Task: estimate the rev-vdW-DF2 result for CHCCCHCHC adsorbed on Rh(211) precovered with 5.6 O per nm² (1.07 nm² cell) (remark: the layer rearranges into a higher form than its reference, and a lower one may exist; the search may have missed a lower arrangement of the layer).
Answer: Bader charge on the adsorbate (net) -0.73 e, change in work function due to adsorption -0.43 eV and highest harmonic vibrational frequency of the adsorbate 3077 cm-1

Task: estimate the rev-vdW-DF2 result for Co(CO)3(NO) on Al/Co-terminated CoAl(110) with 17.6 preadsorbed Co atoms per nm² (lateral cell area: 0.91 nm²) (remark: it may split as it lands).
Answer: Bader charge on the adsorbate (net) -2.02 e, change in work function due to adsorption 0.48 eV and highest harmonic vibrational frequency of the adsorbate 2035 cm-1